- Ba8Bi5Te (space group I-4), P substituting for Bi (site 2 of 2), 1 in 10: r2SCAN unit-cell edge length a 10.59 angstrom, cell length c 10.57 angstrom, average bond length at the dopant site (8 nearest neighbors) 3.532 angstrom, atomic volume change ΔΩ/Ω0 -1.917 %
- KScTe4 (space group No. 125): HSE06 unit-cell edge length a 6.670 angstrom, cell length c 8.718 angstrom, calculated density 5.091 g/cc, mean NN distance 2.983 angstrom, average nearest-neighbor distance around Sc (CN = 8) 3.072 angstrom
- In2Ga2PAs3 (space group No. 35), Pb replacing In, 1 in 8: r2SCAN unit-cell edge length a 8.243 angstrom, b-axis lattice constant 8.277 angstrom, cell length c 5.917 angstrom, average bond length at the dopant site (4 nearest neighbors) 2.739 angstrom, atomic volume change ΔΩ/Ω0 1.590 %
- antarcticite (CaH12O6Cl2): HSE06 unit-cell edge length a 7.881 angstrom, cell length c 4.027 angstrom [measured: a = 7.86 Å]
- K2ScInO4 (space group No. 10), P replacing O (next to 2 In and 1 Sc), 1 in 16: HSE06 unit-cell edge length a 5.748 angstrom, b-axis lattice constant 3.291 angstrom, cell length c 6.583 angstrom, average bond length at the dopant site (3 nearest neighbors) 2.570 angstrom, atomic volume change ΔΩ/Ω0 5.299 %
- W5GeSi9 (space group No. 107), Ti replacing W (site 3 of 5), 20% Ti: r2SCAN unit-cell edge length a 3.216 angstrom, cell length c 39.65 angstrom, average bond length at the dopant site (10 nearest neighbors) 2.649 angstrom, atomic volume change ΔΩ/Ω0 0.681 %
- YHOS (space group No. 11), Mg replacing Y, 1 in 8: r2SCAN unit-cell edge length a 5.416 angstrom, b-axis lattice constant 3.862 angstrom, cell length c 6.369 angstrom, average bond length at the dopant site (3 nearest neighbors) 2.116 angstrom, atomic volume change ΔΩ/Ω0 -1.200 %
- La3RhPt2In3 (space group P31m), Al substituting for In, 1 in 9: r2SCAN unit-cell edge length a 7.731 angstrom, cell length c 4.105 angstrom, average bond length at the dopant site (12 nearest neighbors) 3.152 angstrom, atomic volume change ΔΩ/Ω0 -0.947 %